Computed values

| crystal | case | theory | remark | highest harmonic wavenumber of H [cm-1] | Bader charge of H [e] |
|---|---|---|---|---|---|
| O-site H (H_O) in a low-density amorphous InGaZnO4 model (5.53 g/cm³) | charge -1, H coordinated to Ga at 1.58 Å, nearest-neighbour O of H at 2.50 Å | DFT (r2SCAN) | a learned potential made the glass; this method's wavenumbers just missed their lab check | 1820 | -0.45 |